Simulation summary

| compound | space group | case | method | result |
|---|---|---|---|---|
| Ni₆PtFe | P4/mmm, tetragonal | iridium-on-platinum substitution (Ir_Pt), 1 out of 4 | r2SCAN | density of states within about 0.4 eV of the Fermi level 0.926 states/eV per atom; spin polarisation near the Fermi level -63.75 %; net spin moment of the cell 32.88 μB; largest spin moment on one atom 3.181 μB |
| ordered Ga₀.₂₅Al₀.₇₅N | P3m1, trigonal | neutral interstitial aluminum (Alᵢ), 32-atom host supercell | PBEsol | largest shift of a host atom 1.150 Å |
| Sc₈AlYN₁₀ | Cmmm, orthorhombic | - | PBEsol | energy of formation -1.92 eV per atom |
| Zr₂HfCN₂ | P3m1, trigonal | neutral missing hafnium atom (V_Hf), 24-atom host supercell | rev-vdW-DF2 | density of states within about 0.4 eV of the Fermi level 0.186 states/eV per atom |